First-principles data

Task: estimate the r2SCAN+rVV10 result for B at an interstitial site in Hg₂ZnTe₃ (space group Cc, No. 9).
Answer: interstitial boron binding energy -3.09 eV, change in cell volume induced by one extra boron atom 9.0 Å^3 and net cell magnetic moment change ΔM for one added B atom 0.00 Bohr magnetons

Task: estimate the r²SCAN result for Sr₄V₄O₁₁ (space group Pm, No. 6).
Answer: ΔEf -2.94 eV atom⁻¹

Task: estimate the HSE06 result for BaV8O16 (space group P-1).
Answer: mass density 4.61 g/cm^3 and formation energy ΔEcp relative to the most competing phases 13 meV atom⁻¹

Task: estimate the r²SCAN result for a dilute Nb solute in FeB-type HfSi (space group Pnma).
Answer: solution energy of Nb -1.17 eV, solution energy of Nb at the solubility limit 0.32 eV and ΔV per Nb atom -3.5 Å^3

Q: What does r2SCAN+U give for bismuth ferrite (space group R3̄, No. 148)?
A: The maximum magnetic moment on an individual atom is 4.01 Bohr magnetons, the spontaneous magnetization is 0.00 T and the energy advantage of parallel spin alignment over the best alternative arrangement is -9 meV per magnetic atom.
In experiments on BiFeO3 (R3c), the saturation magnetisation is 0.03213 T (298 K, weak ferromagnetism of thin film, fields up to 10 kOe, VSM). In experiments on BiFeO3 (perovskite, R3c), the ordered moment is 3.7 μB (for Fe, neutron diffraction).

Task: estimate the G₀W₀@r2SCAN (with r2SCAN's spin-orbit coupling added) result for Ba₂GeAs₂ (space group P2₁/c, No. 14).
Answer: theoretical difference between the direct and fundamental band gaps (G0W0+SOC) 0.24 eV

Q: What does evGW0 from r2SCAN give for AgCd2AlTe4 (space group I-42m)?
A: The minimum direct band gap (evGW0) is 2.12 eV.

Q: What does r²SCAN give for the (221) face of Zr₂TaSi₂ (space group P4/mbm, No. 127)?
A: The WF is 3.95 eV.

Task: estimate the r2SCAN+U, scaled to measurement result for SrZn₂O₃ (space group Immm, No. 71).
Answer: Mn²⁺ luminescence energy from r2SCAN+U 1.65 eV

Q: What does RPBE give for the (10-10) surface of Zr5FeSb3 (space group P63/mcm) (remark: relaxed again into space group P-62m)?
A: The H adsorption energy (RPBE) is -0.68 eV, the RPBE adsorption energy of OH is -1.62 eV and the difference in adsorption energy (H minus OH) calculated with the RPBE functional is 0.94 eV.

Task: estimate the r²SCAN result for Sc₃As₂ (space group Pnma, No. 62).
Answer: modulus of rigidity 58 GPa and E 144 GPa

Q: What does r2SCAN+U give for Li₂FeScO₄ (space group I4̄m2, No. 119)?
A: The cell volume per atom is 9.5 Å^3/atom.

Task: estimate the r²SCAN result for the (10-11) surface of YMg2Si2 (space group P-3m1).
Answer: surface energy γ 0.80 J/m^2

Q: What does r2SCAN+rVV10 give for ScSiTe₃ (space group P2₁/m, No. 11)?
A: The energy cost of exfoliation per unit area (ΔE_exf) is 19.7 meV Å⁻² and the exfoliation energy per unit area without the van der Waals term is 4.31 meV Å⁻².

Q: What does r²SCAN give for Zr2Fe3Ir (space group R-3m)?
A: The ΔEf is -0.43 eV atom⁻¹.

Task: estimate the DD-r2SCANH with spin-orbit coupling result for Sr2OsH6 (space group Fm-3m).
Answer: minimum direct energy gap less the fundamental gap with the dielectric-dependent hybrid DD-r²SCANH 0.12 eV